Simulation summary

According to GGA-PBEsol, tetragonal P42/nmc HfO2 with Y and V substituting 9.38% and 9.38% of the cations, respectively (stress-free, one quasi-random Hf26Y3V3O64 cell) (remark: not checked against measurements; the tetragonal cell is distorted, and is tetragonal only on average; the cell is held, and may deform if free) has a mean optical permittivity of 5.32.
According to DFT-LDA, polar orthorhombic (Pca21) HfO2 with S on 3.12% of the anion sites (stress-free, Hf32O62S2 cell) (remark: not checked against measurements) has a mean optical permittivity of 5.40.
According to DFT-LDA, monoclinic (P21/c) Hf0.5Zr0.5O2 with Tm on 6.25% of the cation sites and compensating vacancies on 1.56% of the O sites (stress-free, one quasi-random Hf15Zr15Tm2O63 cell) (remark: not checked against measurements) has a mean optical permittivity of 5.05.
According to r2SCAN meta-GGA, (Ge, Sn) co-doped monoclinic ZrO2 (P21/c) with 6.25% Ge and 6.25% Sn on the cation sites (stress-free, one quasi-random Zr28Ge2Sn2O64 cell) (remark: not checked against measurements) has a mean optical permittivity of 4.78.
According to r2SCAN meta-GGA, HfO2:(Sc,V) in the polar Pca2₁ phase, on 9.38% and 9.38% of cation sites respectively (stress-free, one quasi-random Hf26Sc3V3O64 cell) (remark: not checked against measurements) has a mean optical permittivity of 5.02.
At the r²SCAN+rVV10 level, tetragonal (P42/nmc) HfO2 with Y on 12.5% of the cation sites, Ge on 6.25% of the cation sites and compensating vacancies on 3.12% of the O sites (stress-free, one quasi-random Hf26Y4Ge2O62 cell) (remark: not checked against measurements; the tetragonal cell is distorted, and is tetragonal only on average) shows a mean optical permittivity of 4.58.